First-principles data

## interstitial hydrogen near the interfaces of a ZrO2/SiO2 bilayer dielectric on Si(001), at 4.9 Å from interface 2 into a-ZrO2 (first SiO2/a-ZrO2 interface), q = +1: bonded to 1 O, q = -1: bonded to 3 Zr
hybrid DFT (HSE06) results
remark: one site in one model
net spin moment (charge state -1): 0.00 μB
length of the H atom's shortest bond, to Zr (charge state -1): 2.041 Å
intrinsic atomic orbital (IAO) charge of the H atom (charge state -1): -0.32 e

## titanium dioxide (TiO2) (space group No. 141), anatase, pulled along [110] with all other stresses relaxed to zero
DFT (r2SCAN) results
remark: past the first instability in r2SCAN
transverse strain (along [001], at 37.5% tensile strain): -9.3 %
transverse strain (along [001], at 40% tensile strain): -9.8 %
transverse strain (along [001], at 42.5% tensile strain): -10.3 %
transverse strain (along [001], at 45% tensile strain): -10.7 %
transverse strain (along [001], at 47.5% tensile strain): -11.2 %
transverse strain (along [001], at 50% tensile strain): -11.8 %